Calculated properties

Formula; Space group; Theory; Atomic volume [Å³/atom]
tetragonal Li₂CuAlP₂; P-4m2; r2SCAN; 14.8